crystal	symmetry	case	functional	remark	result
reaction Ti(N(CH3)2)2(CH3)Cl* → Ti(N(CH3)2)2Cl* + CH3* on Al-terminated Al3Ti(110)	-	-	r²SCAN+rVV10//rev-vdW-DF2	the same calculation in rev-vdW-DF2 missed its lab check	forward activation barrier from the adsorbed reactant 0.55 eV
beta-Si3N4	-	Ti dopant on a Si site, charge q = 0, n_def = 1×10²⁰ cm⁻³	HSE06 (partly with r²SCAN force constants) + T-matrix and Boltzmann transport	the same calculation in r2SCAN missed its lab check; this method makes the pure crystal's conductivity far too high	average phonon-defect scattering rate at 2 THz due to force-constant changes only 0.47 ns⁻¹; average phonon-defect scattering rate at 3 THz due to force-constant changes only 5.5 ns⁻¹; average phonon-defect scattering rate at 4 THz due to force-constant changes only 8.8 ns⁻¹; average phonon-defect scattering rate at 6 THz due to force-constant changes only 62 ns⁻¹; average phonon-defect scattering rate at 8 THz due to force-constant changes only 92 ns⁻¹; average phonon-defect scattering rate at 12 THz due to force-constant changes only 73 ns⁻¹
InAs	F-43m	Te on As's site at the intrinsic stacking fault on (111), charge +1	HSE06 on r²SCAN geometries (VASP)	not checked against measurements; uncertain by about 0.005 eV from the potential step across the fault	dopant segregation energy at the site closest to the fault plane, taken from the side of the polar fault with the lower dopant energy, negative values meaning segregation is favored 0.000 eV; minimum segregation energy over sites near the planar fault, for the side of the polar fault on which the defect has the lower energy, negative if bound to the fault -0.009 eV
fragmentation of adsorbed Co(CH2CHCH2)(CO) into Co(CH2CHCH2) and CO adspecies on Si-terminated CoSi2(111)	-	-	rev-vdW-DF2	-	d(Co–C) at the transition state for the bond being cleaved 2.78 angstrom; ν‡ (magnitude of the imaginary frequency, fixed slab) 150 1/cm; q_ads(TS), net Bader charge -0.77 e; ZPE correction to the forward barrier -0.02 eV